DFT results

Compound; Case; Functional; Remark; Quadrupole coupling C_Q of ¹¹⁵In [MHz]; Field-gradient asymmetry η
InGaZnO4 (amorphous, low density, 5.24 g/cm³); "In atom (bonded to 5 O; 3.90 Å from the defect) at an O vacancy (charge 0; the missing O was bonded to 1 Ga and 2 Zn; nearest metals Zn at 1.4 Å, Zn at 1.6 Å, Ga at 1.6 Å, Zn at 3.5 Å and Ga at 3.6 Å)"; r2SCAN; "such values missed their lab check, which had only other elements; a learned potential made the glass"; -197; 0.55